Relaxed structures from a DFT study of these cases:
- MoF6 adsorbed on θ-TaN(0001), with a full layer of NH in the places of the next N
- the reaction N-H* + MoF6 → N-MoF5* + HF on θ-TaN(0001), with a full layer of NH in the places of the next N

They can include metastable forms and reference structures, such as a clean host or a free molecule. Learned potentials proposed many of the starting structures, and made any amorphous part.

A slab (F5H11MoN48Ta48), relaxed in r2SCAN+rVV10 with the first 36 atoms held:
113
Lattice="10.1499 0 0 -5.0749 8.79 0 0 0 30" pbc="T T F"
Ta 0 0 6
Ta 5.075 0 6
Ta 2.537 1.465 6
Ta 7.612 1.465 6
Ta 0 2.93 6
Ta 5.075 2.93 6
Ta -2.537 4.395 6
Ta 2.537 4.395 6
Ta 0 5.86 6
Ta 5.075 5.86 6
Ta -2.537 7.325 6
Ta 2.537 7.325 6
N 3.383 0 7.44
N 8.458 0 7.44
N 0.846 1.465 7.44
N 5.921 1.465 7.44
N -1.692 2.93 7.44
N 3.383 2.93 7.44
N 0.846 4.395 7.44
N 5.921 4.395 7.44
N -1.692 5.86 7.44
N 3.383 5.86 7.44
N -4.229 7.325 7.44
N 0.846 7.325 7.44
Ta 0 0 8.88
Ta 5.075 0 8.88
Ta 2.537 1.465 8.88
Ta 7.612 1.465 8.88
Ta 0 2.93 8.88
Ta 5.075 2.93 8.88
Ta -2.537 4.395 8.88
Ta 2.537 4.395 8.88
Ta 0 5.86 8.88
Ta 5.075 5.86 8.88
Ta -2.537 7.325 8.88
Ta 2.537 7.325 8.88
N 3.383 0.001 10.314
N 8.459 0 10.312
N 0.848 1.465 10.315
N 5.92 1.466 10.314
N -1.691 2.93 10.313
N 3.384 2.929 10.316
N 0.847 4.395 10.314
N 5.92 4.393 10.315
N -1.692 5.86 10.312
N 3.383 5.859 10.313
N -4.23 7.325 10.313
N 0.845 7.326 10.312
Ta 0.002 -0.001 11.769
Ta 5.073 0.004 11.767
Ta 2.54 1.467 11.777
Ta 7.613 1.467 11.767
Ta 0.004 2.931 11.768
Ta 5.072 2.929 11.777
Ta 2.539 4.393 11.774
Ta 7.612 4.393 11.769
Ta 0 5.862 11.767
Ta 5.073 5.857 11.768
Ta -2.54 7.325 11.767
Ta 2.536 7.326 11.767
N 3.378 0.005 13.174
N 8.461 0.001 13.167
N 0.857 1.465 13.178
N 5.919 1.472 13.174
N -1.681 2.931 13.169
N 3.384 2.929 13.185
N 0.851 4.397 13.174
N 5.916 4.386 13.178
N -1.694 5.858 13.167
N 3.379 5.857 13.174
N 0.842 7.332 13.166
N 5.915 7.317 13.169
Ta 5.066 0.015 14.632
Ta 7.622 1.471 14.627
Ta 0.018 2.932 14.632
Ta 7.616 4.386 14.635
Ta 5.065 5.845 14.632
Ta -0.003 5.87 14.63
Ta -2.546 7.319 14.627
Ta 2.531 7.332 14.629
Ta -5.07 8.784 14.635
Ta 2.539 1.462 14.677
Ta 5.078 2.927 14.678
Ta 2.543 4.385 14.655
N 5.951 1.445 15.844
N 0.823 4.421 15.841
N 3.371 5.893 15.839
N -1.691 8.754 15.843
N 8.46 0.001 15.855
N 0.824 1.448 15.86
N -1.684 2.928 15.857
N 5.947 4.406 15.861
N -1.694 5.859 15.856
N 0.844 7.328 15.854
N 5.918 7.318 15.857
N 3.356 2.983 16.056
H 3.428 5.854 16.85
H 0.81 1.504 16.873
H 5.974 1.462 16.859
H -1.673 2.924 16.87
H 0.828 4.352 16.851
H 5.91 4.444 16.873
H -1.692 5.861 16.868
H 0.845 7.328 16.867
H 5.915 7.306 16.87
H -1.714 8.746 16.859
H 3.38 8.788 16.868
Mo 3.465 2.807 17.949
F 1.585 3.051 18.024
F 4.163 4.569 18.024
F 3.099 0.991 18.299
F 5.237 2.258 18.297
F 3.233 3.198 19.78
